Formula  Symmetry  System  Method  Remark  Surface energy γ [J/m2]
Fe5Pt2PdNi2(110) surface  Pmmm, No. 47  8.5 Å slab  HSE  doubtful: it includes the strain energy of another functional's geometry  1.74
Nb2WCrC2  P4mm  (110) surface, 6.7 Å film  GGA-PBEsol  -  2.44
Sc2Ni6Si  C2/m  (001) surface, 10.7 Å film  r2SCAN+rVV10  -  2.07
In5N2P2Sb  I-4m2  (100) surface, 7.8 Å film  r²SCAN  doubtful: it includes the strain energy of another functional's geometry  0.54
MgSc2Sn2  P4/mbm  (100) surface, 7.4 Å film  LDA  doubtful: it includes the strain energy of another functional's geometry  1.26
Au7CuAl2(100) surface  I4/mmm, No. 139  6.2 Å slab  GGA-PBEsol  -  1.12
Ti2TaZn6(10-10) surface  P6/mmm, No. 191  12.6 Å slab  r²SCAN  -  1.79
SrMgPd  Pnma  (100) surface, 15.0 Å film  r2SCAN+D3(BJ)-ATM  -  1.03
V2CoNiSi2(11-20) surface  R-3m, No. 166  5.7 Å slab  r²SCAN  -  1.85
Cs2MgCl4  I4/mmm  (100) surface, 10.1 Å film  LDA  -  0.33
SrFe2P2(101) surface  I4/mmm, No. 139  10.7 Å slab  MACE-MPA-0 (machine-learned potential)  -  1.46
V3Ru2  P4/mmm  (110) surface, 4.2 Å film  r²SCAN  -  2.69
TiVN  P21/c  (001) surface, 8.6 Å film  r²SCAN  -  2.89
RbMnSe2(100) surface  I-4m2, No. 119  7.9 Å slab  HSE  doubtful: it includes the strain energy of another functional's geometry  0.27
Ca2Cu2Sn(010) surface  C2/c, No. 15  11.2 Å slab  HSE  doubtful: it includes the strain energy of another functional's geometry  0.80
NiCu4(101) surface  I4/mmm, No. 139  5.0 Å slab  vdW-DF-cx  doubtful: it includes the strain energy of another functional's geometry  2.56
VAu(010) surface  P21/m, No. 11  8.2 Å slab  MACE-MPA-0 (machine-learned potential)  doubtful  1.15
Ga2AlP2Sb(010) surface  Cm, No. 8  6.0 Å slab  PBEsol+D3(BJ)  doubtful: it includes the strain energy of another functional's geometry  1.06
Mg3Sc4Ru(110) surface  P4/mmm, No. 123  11.4 Å slab  r2SCAN+SOC  doubtful: it includes the strain energy of another functional's geometry  1.33
ordered Hf0.5Ti0.5N(11-20) surface  R-3m, No. 166  6.2 Å slab  HSE  doubtful: it includes the strain energy of another functional's geometry  2.97
Ga2Al(001) surface  P4/mmm, No. 123  12.2 Å slab  LDA  -  0.65
MnRh2Ga  Fm-3m  (110) surface, 4.2 Å film  LDA  doubtful: it includes the strain energy of another functional's geometry  2.45
Mg4Sn3  Immm  (100) surface, 6.5 Å film  r²SCAN  -  0.60
Ag3SF2(010) surface  Immm, No. 71  9.8 Å slab  r2SCAN+SOC  doubtful: it includes the strain energy of another functional's geometry  0.40